Computed values

crystal & system & method & remark & segregation energy relative to the same defect in bulk NiAl (negative = favourable) [eV] \\
\hline
interstitial-mechanism diffusion of F along the Σ3 (111)/[1-10] symmetric tilt grain boundary of NiAl (CsCl type) & - & PBEsol & not checked against measurements; some host atoms leave their sites in the lowest form & -1.50 \\
diffusion of the interstitial C along the coincidence interface of NiAl(110) with N-terminated wurtzite AlN(000-1) & 8:11 heterointerface supercell, azimuthal angle 12.4°, misfit strain of 3.7% and -2.7% accommodated in AlN & RPBE & the same calculation in r2SCAN missed its lab check; an idealized interface; some host atoms leave their sites in the lowest form & -1.63 \\